Pt2SSe2Te in P21, sheet, 2 layers by mTASK -> calculated bandgap energy 1.67 eV